First-principles data

Q: What does PET-OMat-S (machine-learned potential) give for ZnCd₂S₃(010) (Pmn2₁, no. 31) (12.1 Å slab)?
A: The specific surface energy is 0.37 J/m^2.

Q: What does PBEsol give for PdIrNb₂(110) (P4/mmm, no. 123) (6.0 Å slab)?
A: The specific surface energy is 2.58 J/m^2.

Q: What does PET-OMat-S (machine-learned potential) give for GaAg₂SrSi(100) (I4mm, no. 107) (6.7 Å slab)?
A: The specific surface energy is 0.74 J/m^2.

Task: estimate the PET-MAD-S 1.6 (machine-learned potential) result for AlCsTe₂(101) (I4/mcm, no. 140) (13.9 Å slab).
Answer: specific surface energy 0.25 J/m^2